Within TASK, extra H atom at an interstitial site near the amorphous HfO2/amorphous SiO2 interface (within amorphous SiO2, 0.4 Å off interface 2, attached to 1 O in charge state q = +1, to 1 Si in charge state q = -1) (remark: one site in one model; a metastable level in HSE06; the H stays a proton, with its electrons on the stack's own atoms; not converged with the cell's size; its depth differs with its charge; the same calculation in HSE06 missed its lab check) is found to have an ε(0/-1) − E_VBM, a-HfO2 of 1.37 eV.